First-principles data

Crystal; Case; Functional; Remark; IIR per cell (E ⊥ surface) [km/mol]
NH₂-terminated α-cristobalite SiO₂(101) (4.9 NH₂/nm²); "band of the N-C stretch of CH2 bonded to C and N (mixed with the N-C stretch of CH3 bonded to N; 2 modes per cell) at the reacting site after the step N-H* + Hf(NEtMe)4 → N-Hf(NEtMe)3* + HNEtMe, A_cell = 1.6 nm²"; r2SCAN+rVV10; "not checked against measurements; one of several forms of this termination; the product may have lower forms"; 40